Compound, System, Functional, Remark, "Si 2p3/2 BE (vs. E_vac of the adsorbate-free surface, one-point calibration to experiment) [eV]", Si 2p3/2 binding energy shift relative to the substrate peak [eV]
clean Si(100)-p(2×2) surface with asymmetric dimers, "surface Si atom (bonded to 3 Si, and to F of the adsorbate; 0.3 Å below the adsorbate-free surface's top heavy atom) beside reacted BF3 (split into BF2 (on Si) and F (on Si)), coverage 0.85 per nm²", PBEsol ΔSCF on r2SCAN+rVV10 geometries, "its lab check passed, but had no case like this; other products may be lower", 105.51, 1.17